First-principles data

Within r²SCAN, the Σ19 (116)[1-10] symmetric tilt grain boundary in bcc Nb is found to have a shortest Nb-Nb distance of 2.50 Å.